Computed values

Task: estimate the rev-vdW-DF2 result for SiH3 adsorbed on Mo(321) precovered with 1.8 acac per nm² (1.67 nm² cell, acac: acetylacetonate) (remark: this method missed its lab check on clean surfaces; the layer has a lower arrangement that the search missed; the clean surface's cell may differ in width).
Answer: change in adsorption energy relative to the clean surface (positive = weaker binding) -0.15 eV